Calculated properties

Crystal  Symmetry  Case  experiment  Theory  Result
Tm5Te8  C2/m  (11-1) facet  -  r2SCAN+rVV10  work function 5.52 eV
CrOBr  Pmmn  -  -  r2SCAN+rVV10  bulk modulus 50 GPa
Sb4Te2S  R-3m  -  -  r2SCAN meta-GGA  energy of formation -0.12 eV per atom
PdGeS  Pca21  -  -  a fit to the RPA's screening (on r2SCAN's bands)  inverse range of the screening 1.36 Å⁻¹
hollandite TiO2  I4/m  (210) facet  TiO2 (rutile, P42/mnm): mean surface energy 2.2 J/m² (anhydrous surface)  r2SCAN meta-GGA  surface energy 0.53 J/m²
CaMgZn  Amm2  -  -  r2SCAN meta-GGA  energy of the cheapest swap of two unlike atoms -0.10 eV
Au4CuMg3  P4/mmm  (111) facet  -  r2SCAN meta-GGA  work function 4.12 eV
sulvanite-type TaCu3S4  -  -  -  an optimally tuned hybrid (PBE-based, with a spin-orbit correction)  calculated excess of the least direct gap over the band gap, by the optimally tuned hybrid 0.52 eV